Simulation summary

Calculations on a sodium dopant on a zinc site neighboring an oxygen monovacancy (NaZn–VO) in wurtzite ZnO (charge 0, spin 1/2, about Cs symmetry, nucleus: Zn with 3 O at 1.93 Å, 3.36 Å from the atom with the most spin) with HSE06 (remark: this charge is never the stable one; the isotropic part lacks core polarization) yield a smallest-magnitude principal value of the ⁶⁷Zn hyperfine tensor of 60.2 MHz, an intermediate-magnitude principal value of the ⁶⁷Zn hyperfine tensor of 60.3 MHz and a zinc-67 hyperfine interaction along the principal axis of strongest coupling of 77.7 MHz.
With HSE06, we obtain for a cadmium dopant on a gallium site neighboring a zinc dopant on a gallium site (CdGa–ZnGa) in cubic GaP (charge -1, spin 1/2, about Cs symmetry, nucleus: Zn with 4 P at 2.34 to 2.39 Å, part of the defect, 2.36 Å from the atom with the most spin) (remark: the isotropic part lacks core polarization) a smallest-magnitude principal value of the ⁶⁷Zn hyperfine tensor of -10.5 MHz, an intermediate-magnitude principal value of the ⁶⁷Zn hyperfine tensor of -18.0 MHz and a zinc-67 hyperfine interaction along the principal axis of strongest coupling of -21.2 MHz.